Simulation summary

According to EAM (force field), FeCo6NiPd (Cm) has a K0 of 166 GPa.

At the r2SCAN level, Ru₃Ta (C2/m) shows a cell parameter a of 5.452 Å, a lattice parameter b of 5.452 Å and a cell length c of 8.293 Å.

At the PBEsol+D3(BJ) level, AuIn2 (Fm-3m) shows an electronic density of states near the Fermi level (within about 0.4 eV) of 0.324 states/eV per atom.

At the HISS level, a (110)-oriented CrTa₈ surface (I4/mmm) (film 20.6 angstroms in thickness) shows a workfunction of 5.1 eV.

At the PBEsol level, In2CrAlO6 (R3) shows an E_f of -2.1 eV/atom.

At the r2SCAN+rVV10 level, the point defect Sc(Ga)⁰ in CoGaSc₂ (Fm3̄m) (supercell of 32 atoms) (remark: not the ground state) shows a spin polarization near the Fermi level of -5.78 %, a M_tot per cell of 6.443 Bohr magnetons and a maximum local spin moment of 1.631 Bohr magnetons.

At the rVV10 level, a two-dimensional structure of F₈Ge₂Zr (C2/m) (3-layer slab) shows an ionization potential of 7.2 eV.

At the PBEsol level, the point defect Ta(Nb) in K₃Nb₂O₉Zr (P3̄m1) (1-in-6 replacement) shows an electronic density of states near the Fermi level (within about 0.4 eV) of 0.391 states/eV per atom.

At the r2SCAN+D3(BJ) level, the point defect V(H)⁰ (site 1 of 3) in B₄H₁₆LiY (P4̄2m) (44-atom cell, chemical potentials of the pure elements) shows a defect formation energy of 1.9 eV.

According to r2SCAN, Mg substituting for Ag in NaAg3TiTe4 (P-43m) (1 in 12) has an energy of substitution of -0.9 eV.

According to PBEsol, a (100)-oriented Co₂RuTa surface (I4/mmm) (film 7.4 angstroms in thickness) has a workfunction of 4.6 eV.

According to HSEsol, a (112̄0)-oriented Be₂LiNaP₂ surface (P3̄m1) (film 3.6 angstroms in thickness) has an electron affinity χ of 2.0 eV.

According to SevenNet-0+D3(BJ) (machine-learned potential), S substituting for Se in Y2CdSe4 (I41/amd) (1 in 16) has an energy of substitution of -0.4 eV.

At the rVV10 level, UB12 (Fm-3m) shows an electronic density of states near the Fermi level (within about 0.4 eV) of 0.322 states/eV per atom.

At the PBEsol level, a (010)-oriented LiSSb surface (P2₁/m) (film 15.2 angstroms in thickness) shows a workfunction of 4.3 eV.

According to PBEsol, a (100)-oriented IrMgPtTi surface (I4̄m2) (film 6.2 angstroms in thickness) has an electronic density of states near the Fermi level (within about 0.2 eV) of 0.756 states/eV per atom.

At the EAM (force field) level, Co₄Fe₄Pt (Imm2) (remark: doubtful: the cell and its end members may not have kept one structure) shows an E_mix (ref. Co₈Pt and Fe₈Pt, both I4/mmm) of 23.86 meV per atom.

According to r2SCAN, a (110)-oriented Al₄IrNiRu₄ surface (P4mm) (film 4.1 angstroms in thickness) has an average nearest-neighbour interatomic distance of 2.513 Å, a film thickness (nucleus to nucleus) of 2.801 Å and a min. internuclear distance of 2.441 Å.

At the OFR2 level, the point defect N(C)⁰ (site 1 of 2) in AlC₂N₂Nb₃ (P3m1) (supercell of 32 atoms) shows an electronic density of states near the Fermi level (within about 0.4 eV) of 0.426 states/eV per atom.

According to optB86b-vdW, a (100) surface slab of Pd₈SbTe₂ (film thickness ~7 Å, plane indexed on the ordered lattice, S replacing the outermost Te atoms) has a workfunction of 5.0 eV.

According to LDA, Ta2Mo (P4/nmm) (remark: doubtful: it includes the strain energy of another functional's geometry) has an E_f of -0.1 eV/atom.

According to PBEsol+DMFT, FeSi-type RuSi (P2₁3) has a long-time d-shell moment in the paramagnet (maximum over sites) of 0.044 Bohr magnetons and a maximum short-time (τ = 0) d-shell moment of 1.423 Bohr magnetons.

According to PBEsol, AlN₄Sc₃ (P4̄3m) has an isotropic shear modulus μ (Hill approximation) of 49.26 GPa, a Hill-averaged Young's modulus of 133.9 GPa, an E_mix (ref. AlN and ScN, both F4̄3m) of 71.19 meV per atom, a ν_VRH of 0.359, a polycrystalline longitudinal sound velocity of 8.084 km/s and a vt (polycrystal) of 3.794 km/s.

At the r2SCAN level, Cd substituting for Mg (next to 4 Mg and 4 Zr) in Mg2ZrRh (F-43m) (1 in 16) shows a cell parameter a of 6.611 Å, a mean dopant–neighbour distance over the 8 closest atoms of 2.870 Å and a volume change per atom of 0.127 %.